When Cr2CCl2 (P-3m1) is calculated with r2SCAN+U, the ΔH_f is -0.6 eV/atom.

When Ag2BaGeS4 (I-42m) is calculated with DD-r2SCANH with spin-orbit coupling, the difference between the lowest direct and fundamental band gaps (E_dir − E_g) in DD-r2SCANH is 0.43 eV.

We ran PBE on DyPtAl (P-62m) and found that its density ρ is 10.71 g cm⁻³, its E_compound − E_competing phases is 24 meV atom⁻¹ and its electronic density of states at the Fermi level N(E_F) is 0.80 per eV per atom.

We ran r2SCAN on Sr2ZnWO6 (C2/m) and found that its ΔH_f is -2.7 eV/atom.

When CsPdSn4 (I4/mcm) is calculated with r2SCAN, the ΔH_f is -0.3 eV/atom.

We ran r2SCAN on Fe2Ge2O7 (C2/m) and found that its maximum atomic magnetic moment μ_max is 3.87 μB, its μ_0M_s is 0.00 T and its E(lowest non-FM order) − E(FM) is -84 meV per magnetic atom.

We ran r2SCAN on CsPrHgSe3 (Cmcm) (remark: 4f moments left out) and found that its net magnetic moment μ is 0.0 μ_B/atom.

We ran HSE06 on CsAlAs2S5 (C2221) and found that its calculated minimum vertical gap between the valence and conduction bands is 3.39 eV.